Q: What does r2SCAN+rVV10 give for substitutional defect (CO)_S in an unsupported 2H-MoS2 monolayer (remark: a lower bound, as the guest's own compounds aren't counted; not checked against measurements)?
A: The ΔH_f of the neutral defect, Mo-rich, C referenced to graphite and O to O2 gas is -0.24 eV and the ΔH_f of the neutral defect, S-rich, C referenced to graphite and O to O2 gas is 1.15 eV.

Q: What does rev-vdW-DF2 give for C on S's site in free-standing monolayer 1T-ZrS2 (remark: the same atoms are lower as another defect; not checked against measurements)?
A: The formation energy when neutral (from graphite and α-S) is 4.82 eV.

Task: estimate the HSE06 result for Hf-substitutional Nb in freestanding ML 1T-HfSe2 (remark: not checked against measurements).
Answer: formation energy when neutral (from bcc Nb and hcp Hf) 2.22 eV

Q: What does rev-vdW-DF2 give for V_Te point defect in a suspended 2H-MoTe2 monolayer (remark: not checked against measurements)?
A: The E_f(q = 0), referenced to bulk Te is 2.41 eV, the formation energy of the neutral defect under Mo-rich conditions is 2.14 eV and the formation energy of the neutral defect under Te-rich conditions is 2.41 eV.

Q: What does HSE06 give for O on Se's site beside a vacancy of Se in the same plane in free-standing monolayer 2H-MoSe2 (remark: a lower bound, as the guest's own compounds aren't counted; not checked against measurements)?
A: The formation energy in charge state 0, Mo-rich conditions, with O in equilibrium with O2 gas is -0.62 eV and the formation energy in charge state 0, Se-rich conditions, with O in equilibrium with O2 gas is 1.69 eV.

Q: What does r2SCAN+rVV10 give for S-substitutional I in freestanding ML 1T-HfS2 (remark: depends on the cell's size; a lower bound, as the guest's own compounds aren't counted; not checked against measurements)?
A: The Hf-rich formation energy for charge state q = 0, with iodine supplied from solid I is -1.39 eV and the S-rich formation energy for charge state q = 0, with iodine supplied from solid I is 1.21 eV.

Task: estimate the HSE06 result for N interstitial inside the layer of free-standing monolayer 2H-WS2 (remark: the same atoms are lower as another defect; not checked against measurements).
Answer: uncharged-defect formation energy (μ from N2 gas) 4.22 eV

Q: What does r2SCAN+rVV10 give for 4% biaxially tensile-strained free-standing ML 2H-WSe2 containing one W_Se defect (remark: not checked against measurements)?
A: The formation energy when neutral (from bcc W and solid Se) is 6.02 eV, the formation energy of the neutral defect under W-rich conditions is 5.28 eV and the formation energy of the neutral defect under Se-rich conditions is 7.50 eV.

Q: What does HSE06 give for an adatom of As on free-standing monolayer arsenene (buckled honeycomb) (remark: depends on the cell's size; not checked against measurements)?
A: The E_f(q = 0), referenced to bulk As is 1.49 eV and the formation energy when neutral (with As from the monolayer itself) is 1.52 eV.

Task: estimate the HSE06 result for palladium on the nitrogen site in freestanding monolayer h-BN (remark: a hybrid suits the metal reservoir poorly; not checked against measurements).
Answer: formation energy when neutral (from fcc Pd and N2 gas) 6.84 eV

Q: What does rev-vdW-DF2 give for tin atom replacing indium in a free-standing InSe monolayer (remark: a carrier spreads over the cell; not checked against measurements)?
A: The formation energy when neutral (from α-Sn and solid In) is 1.00 eV.

Task: estimate the rev-vdW-DF2 result for an adatom of H on free-standing monolayer 2H-WTe2 (remark: the same atoms are lower as another defect; not checked against measurements).
Answer: uncharged-defect formation energy (μ from H2 gas) 1.68 eV

Task: estimate the HSE06 result for I_P point defect in unsupported 1L black phosphorus (remark: depends on the cell's size; not checked against measurements).
Answer: formation energy when neutral (from solid I and black P) 1.37 eV and formation energy when neutral (with P from the monolayer itself and the rest from the elements) 1.38 eV

Task: estimate the r2SCAN+rVV10 result for Se-substitutional Br in freestanding ML 1T-ZrSe2 (remark: depends on the cell's size; a lower bound, as the guest's own compounds aren't counted; not checked against measurements).
Answer: Zr-rich formation energy for charge state q = 0, with bromine supplied from solid Br -2.41 eV and Se-rich formation energy for charge state q = 0, with bromine supplied from solid Br -0.17 eV

Task: estimate the rev-vdW-DF2 result for Sn-substitutional Pb in freestanding ML 1T-SnS2 (remark: not checked against measurements).
Answer: formation energy when neutral (from fcc Pb and α-Sn) 1.34 eV

Q: What does HSE06 give for Se-substitutional Ge in freestanding ML 1T-PtSe2 (remark: a hybrid suits the metal reservoir poorly; not checked against measurements)?
A: The formation energy when neutral (from diamond-structure Ge and solid Se) is 1.28 eV.

Task: estimate the r2SCAN+rVV10 result for Cl_S substitutional impurity in unsupported Janus monolayer WSSe with 2H structure (remark: not checked against measurements).
Answer: formation energy in the neutral charge state with gas-phase Cl2 and α-S as references 1.47 eV

Task: estimate the r2SCAN+rVV10 result for Ga_Ge substitutional impurity in free-standing monolayer GeSe with a puckered honeycomb lattice (remark: not checked against measurements).
Answer: formation energy when neutral (from solid Ga and diamond-structure Ge) 0.02 eV

Task: estimate the HSE06 result for O on S's site in free-standing monolayer SnS (puckered) (remark: depends on the cell's size; not checked against measurements).
Answer: formation energy in the neutral charge state with gas-phase O2 and α-S as references -1.21 eV

Q: What does HSE06 give for (O2)_S in free-standing monolayer GaS (remark: a lower bound, as the guest's own compounds aren't counted; not checked against measurements)?
A: The formation energy in charge state 0, Ga-rich conditions, with O in equilibrium with O2 gas is -5.13 eV and the formation energy in charge state 0, S-rich conditions, with O in equilibrium with O2 gas is -3.58 eV.